Task: estimate the DFT (r2SCAN) result for a (1-10)-oriented Cu4Mo5O17 surface (space group P-1) (O termination above Cu, O and 2 O).
Answer: direction-averaged surface stress (tensile positive) -0.4 N/m

Task: estimate the DFT (r2SCAN) result for a (110)-oriented NaCl-type PaN surface (PaN termination above PaN).
Answer: direction-averaged surface stress (tensile positive) 2.9 N/m

Q: What does DFT (r2SCAN) give for the (10-1) surface of Sc2S3 (space group C2/m) (ending in Sc2S3 over Sc2S3)?
A: The direction-averaged surface stress (tensile positive) is 1.0 N/m.

Q: What does DFT (r2SCAN) give for a (100)-oriented EuHg surface (space group Pm-3m) (half a plane of Hg termination above Eu)?
A: The direction-averaged surface stress (tensile positive) is 0.1 N/m.

Q: What does DFT (r2SCAN) give for a (010)-oriented LaPdAs2 surface (space group Cmcm) (As termination above La)?
A: The direction-averaged surface stress (tensile positive) is 3.2 N/m.

Q: What does DFT (r2SCAN) give for the (100) surface of Ta3SiN (space group Cmcm) (ending in Ta3SiN over Ta3SiN)?
A: The direction-averaged surface stress (tensile positive) is 2.0 N/m.

Task: estimate the DFT (r2SCAN) result for a (101)-oriented DyNi2Ge2 surface (space group I4/mmm) (half a plane of Dy termination above Ni).
Answer: direction-averaged surface stress (tensile positive) 0.8 N/m

Q: What does DFT (r2SCAN) give for a (112)-oriented AgPtTeO6 surface (space group C2/c) (2 O termination above 2 O and PtTe)?
A: The direction-averaged surface stress (tensile positive) is 1.2 N/m.